| crystal | symmetry | case | theory | remark | surface energy γ [J m⁻²] | observed |
|---|---|---|---|---|---|---|
| tetragonal CoHfPt2 (100) | I4/mmm, no. 139 | 7.8 Å film | GGA-PBEsol | - | 2.64 | - |
| tetragonal Ir4Nb5Rh (101) | P4/mmm, no. 123 | 5.6 Å film | r²SCAN | - | 2.84 | - |
| tetragonal Pt4V (110) | I4/m, no. 87 | 4.3 Å film | rMS-RPBEl | doubtful: it includes the strain energy of another functional's geometry | 2.40 | - |
| Co3Ni2Ag | P-6m2 | (11-20) surface, 5.1 Å film | HSE | doubtful: it includes the strain energy of another functional's geometry | 1.32 | - |
| monoclinic scandium oxyfluoride (010) | - | 5.1 Å film | GGA-PBEsol | - | 2.03 | - |
| orthorhombic Au3Cu2 (001) | Immm, no. 71 | 7.5 Å film | SevenNet-0 (machine-learned potential) | - | 0.86 | Cu0.4Au0.6 (alloy): mean surface energy 0.91 J/m² (1123 K) |
| hexagonal zinc telluride (ZnTe) | P6422, no. 181 | (11-20) surface plane, 11.4 Å film | GGA-PBEsol | - | 0.40 | ZnTe (F-43m): surface energy 0.56 J/m² ((110) face, fracture energy, fracture experiments) |
| ScHfIrCu | F-43m | (110) surface, 11.4 Å film | rev-vdW-DF2 | doubtful: it includes the strain energy of another functional's geometry | 1.71 | - |